According to TPSS, Lu₂RuFeSi₂ (space group No. 115) (remark: doubtful: it includes the strain energy of another functional's geometry) has a ΔE_f of -0.7 eV per atom.